According to HSE06, near-interface N_O in a-SiO2/a-InGaZnO4 (model 2) (depth in a-InGaZnO4 = 3.5 Å, relative to interface 2) (remark: one site in one model; this method missed its lab check) has an E(0/-1) − E_V, with E_V of amorphous InGaZnO4 of 1.53 eV.
According to r²SCAN, C replacing O, plus added F, near the interface of an amorphous Al2O3 layer on amorphous InGaZnO4 (depth in a-InGaZnO4 = 6.3 Å, relative to interface 2) (remark: one site in one model; one charge is only metastable; the glass itself may hold the carrier; includes a wider rearrangement of the stack; its depth differs with its charge; the same calculation in HSE06 missed its lab check) has an E(+5/+4) − E_V, with E_V of amorphous InGaZnO4 of 1.86 eV.
At the HISS level, an O vacancy with added H near the interface of amorphous HfO2 on amorphous InGaZnO4 (2.0 Å into the amorphous InGaZnO4 from interface 2) (remark: one site in one model; the glass itself may hold the carrier; the passivant doesn't stay bonded at the defect; includes a wider rearrangement of the stack; its depth differs with its charge; the same calculation in HSE06 missed its lab check) shows an E(+3/+1) − E_V, with E_V of amorphous InGaZnO4 of 3.46 eV.